DFT results

rhombohedral BaCa2SeO6 [R-3, No. 148], biaxially strained by +2% in the (0001) plane; optB88-vdW (remark: without LO-TO splitting); maximum zone-center phonon frequency (no LO-TO splitting): 575 cm⁻¹
BiAsTe [C2/m], at 1 GPa; rVV10 (remark: without LO-TO splitting); maximum zone-center phonon frequency (no LO-TO splitting): 203 cm⁻¹
fct iron platinum, pressure: 6 GPa; DFT (r2SCAN) (remark: without LO-TO splitting); maximum zone-center phonon frequency (no LO-TO splitting): 255 cm⁻¹
tetragonal VMo3Cu4Al4 [I4mm, No. 107]; DFT (r2SCAN) (remark: without LO-TO splitting); maximum zone-center phonon frequency (no LO-TO splitting): 320 cm⁻¹
Ti2Cr [Cmcm], at 2 GPa; PET-OMAD-S (machine-learned potential) (remark: without LO-TO splitting); maximum zone-center phonon frequency (no LO-TO splitting): 272 cm⁻¹
MgCd3HgS5 [R3m]; DFT-PBEsol (remark: without LO-TO splitting); maximum zone-center phonon frequency (no LO-TO splitting): 361 cm⁻¹
tetragonal Cd4GeS5 [I4/mmm, No. 139], using the Cd4SnS5 cell parameters; PET-MAD-S 1.6 (machine-learned potential) (remark: without LO-TO splitting); maximum zone-center phonon frequency (no LO-TO splitting): 252 cm⁻¹
ZrZnGa2 [P4/mmm], at 1.5 GPa; HSE12s+SOC (remark: without LO-TO splitting); maximum zone-center phonon frequency (no LO-TO splitting): 247 cm⁻¹